## GaMo [Pnma, orthorhombic]
PBEsol+DMFT results
maximum PM-phase persistent d-shell moment: 0.341 μ_B
largest instantaneous d-shell moment m_inst: 1.830 μ_B
m*/m_band: 1.320